Computed values

| formula | symmetry | theory | result | lab value |
|---|---|---|---|---|
| CsMo3O9 | C2/m | HSE06 hybrid DFT | calculated least direct gap 1.18 eV | - |
| Cs2TlBr3 | C2/m | HSE06 hybrid DFT | calculated least direct gap 4.59 eV; calculated band gap with spin-orbit coupling 4.32 eV; calculated least direct gap with spin-orbit coupling 4.34 eV | - |
| Cs2NiGeBr6 | Fm-3m | HSE06 hybrid DFT | calculated least direct gap 2.38 eV | - |
| K3Y2US6 | C2/m | HSE06 hybrid DFT | calculated least direct gap 1.04 eV | - |
| La2O3 | R-3 | r2SCAN meta-GGA | calculated least direct gap 4.26 eV | La2O3 (C-form, Ia-3): optical gap = 5.6 eV (film, onset of strong absorption, UV absorption edge) |
| CaBiVO5 | Pbca | HSE06 hybrid DFT | calculated least direct gap 4.68 eV; calculated band gap with spin-orbit coupling 4.38 eV; calculated least direct gap with spin-orbit coupling 4.43 eV | - |
| Ba2PoI2 | P-3m1 | HSE06 hybrid DFT | calculated least direct gap 3.47 eV; calculated band gap with spin-orbit coupling 2.48 eV; calculated least direct gap with spin-orbit coupling 2.88 eV | - |
| Pu2O2(CN2) | P-3m1 | HSE06 hybrid DFT | calculated least direct gap 2.97 eV | - |
| K3InF6 | Pn-3 | HSE06 hybrid DFT | calculated least direct gap 7.76 eV; calculated band gap with spin-orbit coupling 7.58 eV | - |
| P4N4F8 | P2_1/c | HSE06 hybrid DFT | calculated least direct gap 7.37 eV; calculated band gap with spin-orbit coupling 7.11 eV | - |
| AgCrZrS4 | P2 | r2SCAN meta-GGA | calculated least direct gap 1.20 eV | - |
| FrCrTe2 | R3m | HSE06 hybrid DFT | calculated least direct gap 1.52 eV; calculated band gap with spin-orbit coupling 0.74 eV | - |